DFT results

DFT-LDA predicts that trigonal Mn<sub>2</sub>GeI<sub>6</sub> [P-31m] has a cell volume per atom of 31.5 A^3/atom.